{"compound": "reaction Ru(PhEt)(chd)(g) + 5 CH3CH(CH3)OH(g) → Ru(s) + 5 CH3C(CH3)O(g) + 7 C2H4(g)", "system": "PhEt: ethylbenzene, chd: 1,3-cyclohexadiene", "method": "rev-vdW-DF2", "remark": "this method missed its lab check, putting depositions too far uphill", "electronic energy of reaction [eV]": 5.30, "free energy of reaction, ΔG_r, at 200 °C and a partial pressure of 1 bar for each gas [eV]": -0.79, "free energy of reaction, ΔG_r, at 300 °C and a partial pressure of 1 bar for each gas [eV]": -1.90, "free energy of reaction, ΔG_r, at 400 °C and a partial pressure of 1 bar for each gas [eV]": -3.00}
{"compound": "antipolar o-phase of HfO2 with space group P 2_1/b 2_1/c 2_1/a (Pbca)", "system": "epitaxially strained to the (111) plane of the polar phase at +1% biaxial strain, in its own lowest-energy orientation", "method": "r2SCAN+rVV10", "remark": "not checked against measurements", "smallest pseudocubic lattice constant [angstrom]": 5.023, "intermediate axis length of the pseudocubic unit cell [angstrom]": 5.066, "longest pseudocubic axis [angstrom]": 5.245}
{"compound": "amorphous In-Ga oxide (In:Ga = 1:1)", "system": "Ga atom (bonded to 4 O; 1.87 Å from the defect) at an O vacancy (charge +2; the missing O was bonded to 1 In and 2 Ga; nearest metals Ga at 1.9 Å, In at 2.5 Å, Ga at 2.7 Å, In at 3.4 Å and Ga at 3.5 Å)", "method": "r2SCAN meta-GGA", "remark": "such values missed their lab check; a learned potential made the glass; includes a lasting rearrangement of the glass", "⁷¹Ga quadrupole coupling C_Q (eQV_zz/h) [MHz]": 16.0, "EFG asymmetry parameter η": 0.86}
{"compound": "gaseous V(NEtMe)3", "system": "name: tris(ethylmethylamido)vanadium", "method": "ωB97M-V without VV10//ωB97X-D3(BJ)", "remark": "not checked against measurements", "isotropic static electronic polarizability [Å^3]": 27.2}